According to r²SCAN, a (0001) slab of trigonal Ta₁₂Nb₃In₃N₇ in P3̄1m, No. 162 (remark: on (0001), next to In) has a H₂ dissociation barrier starting from the gas-phase molecule at the r2SCAN level of 1.13 eV, a r2SCAN saddle-point energy for H₂ dissociation of 1.13 eV and a r2SCAN energy of H₂ fragments coadsorbed on neighboring sites of 0.45 eV. At the r²SCAN level, a (0001) slab of hexagonal Hf₂Tl₂C in P6₃/mmc, No. 194 (remark: on (0001), next to Tl) shows a H₂ dissociation barrier starting from the gas-phase molecule at the r2SCAN level of 1.21 eV, a r2SCAN saddle-point energy for H₂ dissociation of 1.21 eV and a r2SCAN energy of H₂ fragments coadsorbed on neighboring sites of 0.56 eV. According to the study of a molecule's splitting in DFT (r²SCAN, on a path from the gas that only a learned potential relaxed), the (001) surface of Rh8Zn6Te in P4/mmm (remark: on (001)) has a H₂ dissociation barrier starting from the gas-phase molecule at the r2SCAN level of 0 eV. According to r²SCAN, a (011̄2) slab of karelianite (vanadium sesquioxide) (remark: on (01−12), next to O and V) has a H₂ dissociation barrier starting from the gas-phase molecule at the r2SCAN level of 0.71 eV, a r2SCAN H₂* dissociation barrier of 0.97 eV, a r2SCAN saddle-point energy for H₂ dissociation of 0.71 eV and a r2SCAN energy of H₂ fragments coadsorbed on neighboring sites of 0.31 eV. At the r²SCAN level, the (310) surface of Ba4Zn5As4O3 in Pmna (remark: on (310), next to Ba and O) shows a H₂ dissociation barrier starting from the gas-phase molecule at the r2SCAN level of 0.01 eV, a r2SCAN H₂* dissociation barrier of 0.12 eV, a r2SCAN saddle-point energy for H₂ dissociation of 0.01 eV and a r2SCAN energy of H₂ fragments coadsorbed on neighboring sites of -0.83 eV. At the r²SCAN level, the (001) surface of BaTiN2 in P4/nmm (remark: on (001)) shows a H₂ dissociation barrier starting from the gas-phase molecule at the r2SCAN level of 0 eV. According to r²SCAN, a (001) slab of tetragonal zirconium silicon selenide (ZrSiSe) in I4/mmm, No. 139 (remark: on the first side of (001), next to Se and Zr) has a H₂ dissociation barrier starting from the gas-phase molecule at the r2SCAN level of 2.07 eV, a r2SCAN saddle-point energy for H₂ dissociation of 2.07 eV and a r2SCAN energy of H₂ fragments coadsorbed on neighboring sites of 1.81 eV. At the r²SCAN level, the (001) surface of Mg2Zn5O7 in I4/mmm (remark: on (001), next to O and Zn) shows a H₂ dissociation barrier starting from the gas-phase molecule at the r2SCAN level of 0.67 eV and a r2SCAN saddle-point energy for H₂ dissociation of 0.67 eV.